Calculated properties

- α-tin(II) sulfide (Pnma): r²SCAN+rVV10 magnetic moment 0.0 Bohr magnetons per atom